Computed values

When one Mo atom on free-standing monolayer 1H-MoS2 with Re in place of one Mo is calculated with rev-vdW-DF2 on r2SCAN+rVV10 geometries (remark: not checked against measurements; assumes that the spin changes freely; a lower state that displaces an atom of the sheet isn't counted), the through-sheet diffusion barrier from the deepest site is 2.53 eV.
When free-standing monolayer 1H-MoS₂ at 2% biaxial tension with two S vacancies, one in each face and as close as possible, plus one adsorbed Al atom is calculated with HSE06+rVV10 on r2SCAN+rVV10 geometries (remark: not checked against measurements), the through-sheet diffusion barrier from the deepest site is 1.72 eV.